Crystal & System & Functional & Remark & O 1s core-level binding energy shift relative to the O average in the defect-free film [eV] \\
\hline
low-density non-crystalline InGaZnO$_{4}$ (mass density 5.53 g/cm³) & O atom (neighbours Ga at 1.87 Å (which has 4 O), Ga at 1.91 Å (3 O), In at 2.12 Å (5 O); 3.0 Å from the defect) at an O vacancy (charge 0; the missing O was bonded to 1 In, 1 Ga and 1 Zn; nearest metals Ga at 1.5 Å, Zn at 1.7 Å, In at 2.1 Å, Ga at 2.8 Å and Ga at 3.3 Å) & r²SCAN ΔSCF & not checked against measurements; a learned potential made the glass & 0.56 \\